Calculated properties

ordered Cd$_{0.25}$Hg$_{0.5}$Mg$_{0.25}$Te (I$\bar{4}$, tetragonal) by r²SCAN (remark: without LO-TO splitting) -> highest-frequency Γ mode without LO–TO splitting 246 cm^-1
MgLu$_{2}$SnO$_{6}$ (R$\bar{3}$, rhombohedral) by PBEsol (remark: without LO-TO splitting) -> highest-frequency Γ mode without LO–TO splitting 644 cm^-1
NiPtSb2 (P-3m1) by PBEsol (remark: without LO-TO splitting) -> highest-frequency Γ mode without LO–TO splitting 238 cm^-1
ScInCdSe$_{3}$ (Cmcm, orthorhombic) by HSE06 (remark: doubtful: this method may have relaxed the cell to another structure than the given one; without LO-TO splitting) -> highest-frequency Γ mode without LO–TO splitting 260 cm^-1
HfZr2Ag (P4/mmm) by HSE06 (remark: without LO-TO splitting) -> highest-frequency Γ mode without LO–TO splitting 176 cm^-1
MoGeSi (F222, orthorhombic) by PBEsol (remark: without LO-TO splitting) -> highest-frequency Γ mode without LO–TO splitting 362 cm^-1
CaTa$_{2}$O$_{6}$ (calcium metatantalate) (C2/m, monoclinic) by PBEsol (remark: without LO-TO splitting) -> highest-frequency Γ mode without LO–TO splitting 846 cm^-1
1T-hafnium ditelluride by r2SCAN+D3(BJ) (remark: without LO-TO splitting) -> highest-frequency Γ mode without LO–TO splitting 182 cm^-1